Computed values

crystal  case  theory  remark  coating-induced spin moment change of the ferromagnetic slab [μB per molecule]
bare Co(0001)  ordered monolayer of the carboxylic acid C7H5F9O2 (R-COOH → RCOO* + ½ H2, R = 1H,1H,2H,2H-perfluorohexyl), 2.72 molecules per nm², 1 per cell  BEEF-vdW on rev-vdW-DF2 geometries  not checked against measurements; uncertain by about 0.2 μB  0.0
pristine Ni(111)  ordered monolayer of the sulfonic acid C6H6O3S (R-SO3H → RSO3* + ½ H2, R = phenyl), packing density 4.81 molecules/nm², 2 per supercell  r²SCAN+rVV10 on rev-vdW-DF2 geometries  not checked against measurements; uncertain by about 0.2 μB  0.0